Simulation summary

crystal & symmetry & case & theory & work function Φ [eV] \\
\hline
Ni5Si & Cmmm & (001) surface, ending in 3 Ni over Ni2Si & r²SCAN & 4.82 \\
(112) Ba$_2$In$_7$Mg surface & P-4m2 & terminated by 2 In, with Ba$_2$MgIn$_3$ beneath & r²SCAN & 3.64 \\
(103) Ge$_2$HoRh$_2$ surface & I4/mmm & Rh-terminated, with Ge beneath & r²SCAN & 4.39 \\
(0001) GeMn$_2$ surface & P-62m & Mn$_3$Ge-terminated, with Mn$_3$Ge$_2$ beneath & r²SCAN & 3.90 \\
(101) tetragonal MnRh$_2$Sb surface & - & terminated by a half-occupied layer of Sb, with Rh beneath & r²SCAN & 4.59 \\
(001) CrB-type strontium monogermanide surface & - & terminated by a half-occupied layer of SrGe, with SrGe beneath & r²SCAN & 2.87 \\
Sr2AgZn7 & P-4m2 & (112) surface, ending in 2 Zn over Sr2AgZn3 & r²SCAN & 3.40 \\
NiTmB$_4$(100) & Pbam & outermost layer B (out of TmNiB$_2$), subsurface B, TmNiB (out of TmNiB$_2$) and B & r²SCAN & 4.64 \\
(011) Co$_3$P$_2$Y surface & Pmmn & Y$_2$Co-terminated, with P beneath & r²SCAN & 3.02 \\
(010) Ag$_3$F$_8$Fe surface & P1 & terminated by 2 F, with 2 Ag beneath & r²SCAN & 6.72 \\
(110) Ir$_3$Si$_7$ surface & Im-3m & terminated by a half-occupied layer of Si, with IrSi beneath & r²SCAN & 4.75 \\
MnCu4Sn & F-43m & (100) surface, ending in Mn over 2 Cu & r²SCAN & 3.87 \\
PdCrTeO6 & P42nm & (100) surface, ending in 3 O over PdCrTe & r²SCAN & 6.62 \\
(100) InPd$_2$ surface & Pnma & Pd-terminated, with Pd and In beneath & r²SCAN & 4.30 \\
La3ZrSb5 & P63/mcm & (0001) surface, ending in half a plane of ZrSb2 over La3Sb3 & r2SCAN+rVV10 & 3.68 \\
Tm2MgGe2 & P4/mbm & (001) surface, ending in 2 Tm over MgGe2 & r²SCAN & 3.61 \\